Q: What does GAM give for Pb5SSe4 (C2/m) (remark: doubtful)?
A: The electron effective mass is 0.17 electron masses.

Task: estimate the DFT (PBEsol) result for In2CdSiO6 (R3).
Answer: electron effective mass 0.20 electron masses

Q: What does hybrid DFT (HSE06) give for Ca2ZnO3 (C2/m)?
A: The electron effective mass is 0.35 electron masses.

Q: What does rVV10 give for CsHI2 (C2/c)?
A: The electron effective mass is 0.35 electron masses.

Task: estimate the r2SCAN+rVV10 result for SrLaAuSTe2 (Cmcm) (remark: doubtful).
Answer: electron effective mass 0.45 electron masses

Task: estimate the GAM result for the yttrium cadmium niobium oxide YCd2NbO6 (R3).
Answer: electron effective mass 0.48 electron masses

Task: estimate the hybrid DFT (HSE06) result for TiSi4C5 (P3m1).
Answer: electron effective mass 1.05 electron masses

Q: What does DFT (r2SCAN) give for AlCd2NaSe3S (Cm)?
A: The electron effective mass is 0.18 electron masses.

Task: estimate the DFT (PBEsol) result for Ti2HfGeC4 (P3m1).
Answer: electron effective mass 0.46 electron masses

Task: estimate the MS0 result for the magnesium zinc oxide Mg4ZnO5 (R-3m).
Answer: electron effective mass 0.40 electron masses

Task: estimate the DFT (LDA) result for intermetallic Rb2KAu3Bi2 (R-3m).
Answer: electron effective mass 0.23 electron masses

Q: What does DFT (LDA) give for Na2Y2S2TeSe (Amm2)?
A: The electron effective mass is 0.34 electron masses.